1. La3BaCsSb2TeSeS (R3m): HSE06 hybrid DFT enthalpy of formation -1.78 eV per atom
2. GdNaRb2Cl6 (I4/m): r2SCAN+rVV10 D_calc 3.20 g/cm3, formation energy with respect to competing phases 13 meV per atom, cohesive energy (E_coh) 3.96 eV per atom
3. Ta5Ni2Ge (Fmmm), no spin: r2SCAN meta-GGA enthalpy of formation -0.25 eV per atom
4. V2KO4 (Immm): r2SCAN+U (remark: the magnetic order is undecided) maximum atomic magnetic moment μ_max 1.21 μB, Js 0.41 T, magnitude of the spin polarization at the Fermi level 100 %, energy gain of the FM state over the most stable alternative spin configuration 0.0 meV per magnetic atom
5. Bi5La3Se12 (Cm): r2SCAN+rVV10 enthalpy of formation -1.08 eV per atom
6. PbCsAs (R3m): HSE06 hybrid DFT calculated smallest direct band-gap energy Eg,dir 0.94 eV
7. CdI2-type GeI2: rev-vdW-DF2 D_calc 5.06 g/cm3, formation energy with respect to competing phases -135 meV per atom
8. CrSr2O3 (Immm): r2SCAN+U+rVV10 maximum atomic magnetic moment μ_max 2.77 μB, Js 0.00 T, energy gain of the FM state over the most stable alternative spin configuration -223 meV per magnetic atom
9. Al3Pt2 (P-3m1), NM calculation: r2SCAN meta-GGA volume 15.9 Å3/atom
10. Li4GeO4 (Cmcm): DFT (PBE) magnetization M 0.00 μB per atom
11. Ag2GeS3 (Cc): r2SCAN meta-GGA magnetization M 0.00 μB per atom
12. CsPaO3 (Pm-3m): PBEsol, harmonic PBEsol frequency of the lowest zone-center optical mode (imaginary given as negative) 107 1/cm, PBEsol wavenumber of the highest mode at q = 0 with no LO-TO correction 346 1/cm, lowest phonon frequency at cell-doubling q-points (PBEsol, negative if imaginary) 76 1/cm, PBEsol frequency of the most unstable phonon mode (negative, or 0 if no mode is unstable) 0 1/cm, maximum phonon frequency (PBEsol) 750 1/cm, ⟨ωph⟩ from PBEsol 231 1/cm